Computed values

Q: What does r²SCAN molecular dynamics give for the recoil ejection of Cl from the surface of Si(111) with a monolayer of Cl in on-top sites (one per top-layer Si) (initial kinetic energy 6.139 eV on the highest Cl atom (1 Cl-Si bond to the surface), velocity 50° from the outward normal at a random open azimuth, 1.15 nm² cell, 0 K, one trajectory)?
A: The outward z-displacement of Cl at time 16.07 fs is 0.54 Å, the outward z-displacement of Cl at time 39.5 fs is 1.04 Å, the outward z-displacement of Cl at time 69.51 fs is 1.53 Å, the outward z-displacement of Cl at time 100.42 fs is 2.07 Å, the outward z-displacement of Cl at time 128.14 fs is 2.54 Å and the outward z-displacement of Cl at time 155.96 fs is 3.00 Å.